DFT results

tetragonal PTO / GW (G0W0 from LDA) / calculated band gap 3.53 eV
NaLaHf2O6 (Amm2), started as Amm2 / SevenNet-l3i5 (machine-learned potential) / formation energy -3.26 eV per atom
tetragonal Li2MnS4Sn (I-42m) / MACE-MPA-0 (machine-learned potential) / elastic constant C44 21.96 GPa / Poisson's ratio (Hill average) 0.315 / longitudinal speed of sound in a polycrystal 4.634 km/s / transverse speed of sound in a polycrystal 2.410 km/s / elastic Debye temperature 286.2 K
trigonal AsBrCu2 (P3m1), uniaxially strained by +1.5% along [11-20] / SevenNet-0 (machine-learned potential) / volume 20.6 Å³ per atom
monoclinic As4OsRu (P2/m), uniaxially strained by -1.5% along [001] / PBEsol / calculated smallest direct gap 0.762 eV
monoclinic Al2Ga4InN8Y (Pm), uniaxially strained by +1.2% along [100] / GLLB-SC / calculated smallest direct gap 2.665 eV
orthorhombic NbSi4Ti2V (Pmmm), P = 2.5 GPa / r2SCAN / volume 14.2 Å³ per atom
orthorhombic BaCaO6Ru2 (Imm2) / MACE-MPA-0 (machine-learned potential) (remark: without LO-TO splitting) / highest zone-center phonon frequency 570 cm⁻¹